First-principles data

diamond cubic Si (Fd-3m), B on Si's site next to interstitial C, charge 0, spin 1/2, about C2v symmetry, nucleus: Si with 4 Si at 2.34 to 2.36 Å, 6.57 Å from the atom with the most spin, mean of 4 alike | DD-PBE0 on HSE06 geometries (remark: rough, as it's sensitive to the k-mesh; the isotropic part lacks core polarization) | isotropic ²⁹Si hyperfine coupling a -5.75 MHz | axial ²⁹Si hyperfine coupling b (A∥ = a + 2b) -0.41 MHz